Calculated properties

interstitial C near the interface of SiO2 on 4H-SiC(11-20) (0.9 Å into the 4H-SiC from interface 1, bonded to 1 C + 2 Si at charge +2, bonded to 1 C + 3 Si at charge -2) was studied in HSE06 (remark: one site in one model; the defect moves or rebonds away from this site), where its net spin magnetic moment in charge state +2 equals 0.00 Bohr magnetons, its shortest bond length of the C atom, to C, charge state +2 equals 1.393 Å and its atomic charge of C in the intrinsic atomic orbital basis, charge state +2 equals -0.39 e. Within RPBE-D3(0) on r2SCAN+rVV10 geometries, a single Se atom on freestanding pristine hexagonal 2L-SiO2 (as landed) is found to have a total spin magnetic moment of 2 Bohr magnetons. a vacant O site with NH introduced, near the interface of amorphous HfO2 on amorphous In2O3 (a-In2O3 side of interface 1, d = 1.3 Å) was studied in HSE06 (remark: one site in one model; the passivant doesn't stay bonded at the defect; its depth differs with its charge), where its net spin magnetic moment in charge state +3 equals 1 Bohr magnetons and its largest Hirshfeld-projected spin on any one atom, an N atom, charge state +3 equals 0.44 Bohr magnetons. interstitial H near the Si(111)/SiO2 interface (d = 2.5 Å into Si from interface 2, 2-fold Si coordination for q = +1, 1-fold for q = -1) was studied in HSE06 (remark: one site in one model), where its net spin magnetic moment in charge state -1 equals 0.00 Bohr magnetons, its nearest-neighbor distance of the H atom, to Si, charge state -1 equals 1.712 Å and its atomic charge of H in the intrinsic atomic orbital basis, charge state -1 equals -0.25 e. As-for-Se substitution in a freestanding 1T-phase ZrSe2 monolayer was studied in HSE06 (remark: such sites, shapes and spins missed their lab check), where its total spin moment, charge state -1 equals 0.0 Bohr magnetons, its d_NN(As–Zr), q = -1 equals 2.61 Å and its Bader partial charge on the As atom, cell charge -1 equals -1.16 e. an O vacancy near the interface of SiO2 on the polar faces of GaN (4.1 Å into the amorphous SiO2 from interface 2, the N face, (000-1), of GaN against SiO2, at a site bonded to 2 Si) was studied in HSE06 (remark: one site in one model), where its net spin magnetic moment in charge state +2 equals 0.00 Bohr magnetons and its shortest distance between Si atoms on opposite sides of the vacancy, charge state +2 equals 3.83 Å. Within HSE06, near-interface N_O with added F in a-SiO2/a-InGaZnO4 (model 2) (a-InGaZnO4 side of interface 1, d = 6.4 Å) (remark: one site in one model) is found to have a net spin magnetic moment in charge state 0 of 0.00 Bohr magnetons. interstitial H near the interface of Si3N4 on the polar faces of Al0.25Ga0.75N (1.4 Å into the amorphous Si3N4 from interface 1, the metal face, (0001), of Al0.25Ga0.75N against Si3N4, bonded to 1 N at charge +1, bonded to 1 Si at charge -1) was studied in HSE06 (remark: one site in one model; the defect moves or rebonds away from this site), where its net spin magnetic moment in charge state -1 equals 0.00 Bohr magnetons, its nearest-neighbor distance of the H atom, to Si, charge state -1 equals 1.483 Å and its atomic charge of H in the intrinsic atomic orbital basis, charge state -1 equals -0.18 e. Within HSE06, Ni substituting for Mo in free-standing monolayer 2H-MoSe2 (remark: the spin is unsure; may be a broken-symmetry spin state; such sites, shapes and spins missed their lab check) is found to have a total spin moment, charge state 0 of 0.0 Bohr magnetons. Within HSE06, an O vacancy near the interface of amorphous HfO2 on amorphous InGa3Zn2O8 (2.0 Å into the amorphous HfO2 from interface 1, at a site bonded to 3 Hf + 1 Zn) (remark: one site in one model; a charge may be bound only by the small cell) is found to have a net spin magnetic moment in charge state +1 of 1 Bohr magnetons, a shortest distance between neighboring atoms across the vacancy, Hf-Zn, charge state +1 of 3.23 Å and a largest Hirshfeld-projected spin on any one atom, an Hf atom, charge state +1 of 0.22 Bohr magnetons. freestanding 1T-HfS2 monolayer with one Ti adatom was studied in HSE06 (remark: such sites, shapes and spins missed their lab check), where its total spin moment, charge state -1 equals 1 Bohr magnetons, its d_NN(Ti–S), q = -1 equals 2.34 Å, its out-of-plane height of Ti above the monolayer's outer atomic plane in the -1 charge state equals 0.87 Å, its Bader partial charge on the Ti atom, cell charge -1 equals 1.21 e, its total spin moment, charge state -2 equals 0.0 Bohr magnetons and its d_NN(Ti–S), q = -2 equals 2.30 Å. Within HSE06, Cr substituting for W in free-standing monolayer 2H-WSe2 (remark: may be a broken-symmetry spin state; such sites, shapes and spins missed their lab check) is found to have a total spin moment, charge state +1 of 1 Bohr magnetons, a total spin moment, charge state 0 of 0.0 Bohr magnetons and a total spin moment, charge state -1 of 1 Bohr magnetons. Within HSE06, oxygen-vacancy–nitrogen complex near the interface of an amorphous Al2O3 film on amorphous InGa3Zn2O8 (a-InGa3Zn2O8 side of interface 2, d = 0.8 Å) (remark: one site in one model) is found to have a net spin magnetic moment in charge state -1 of 0.00 Bohr magnetons, a nearest-neighbor distance of the N atom, to Al, charge state -1 of 1.83 Å and an atomic charge of N in the intrinsic atomic orbital basis, charge state -1 of -0.99 e. Within HSE06, missing N atom near the interface of a Si3N4 film on Si(001) (0.1 Å into the Si from interface 1, Si coordination 3) (remark: one site in one model) is found to have a net spin magnetic moment in charge state -1 of 0.00 Bohr magnetons and a shortest distance between Si atoms on opposite sides of the vacancy, charge state -1 of 2.72 Å. Within HSE06, a Ge dangling bond (backed by three Ge) near the interface of HfO2 on Ge(001) (0.6 Å into the Ge from interface 2, the lower (001) face of Ge against HfO2) (remark: one site in one model) is found to have a net spin magnetic moment in charge state +1 of 0.00 Bohr magnetons, a shortest bond length of the Ge atom, to Ge, charge state +1 of 2.395 Å and an atomic charge of Ge in the intrinsic atomic orbital basis, charge state +1 of 0.20 e. Within HSE06, an N dangling bond (backed by three Ga) with added H near the interface of Al2O3 on Al0.25Ga0.75N(0001) (1.2 Å into the Al0.25Ga0.75N from interface 2, the N face, (000-1), of Al0.25Ga0.75N against Al2O3) (remark: one site in one model) is found to have a net spin magnetic moment in charge state 0 of 0.00 Bohr magnetons.